Calculated properties

WTaCuAl5 (P4/mmm)
functional: DFT-PBE
heat of formation: -0.2 eV/atom